| Crystal | Space group | Functional | Elastic constant C11 [GPa] | Elastic constant C12 [GPa] | Elastic constant C13 [GPa] | Elastic constant C33 [GPa] | Elastic constant C44 [GPa] |
|---|---|---|---|---|---|---|---|
| KNbS3 | R3m | SevenNet-0 (machine-learned potential) | 66.66 | 38.66 | 31.41 | 64.38 | 0.60 |
| Hg4As2S | P4/mmm | PET-OMat-S (machine-learned potential) | 71.43 | 27.56 | 27.25 | 100.8 | 7.66 |